DFT results

| formula | symmetry | method | ΔEf [eV per atom] |
|---|---|---|---|
| Hg₃SiO₅ | P2₁/m, no. 11 | r2SCAN+rVV10 | -1.26 |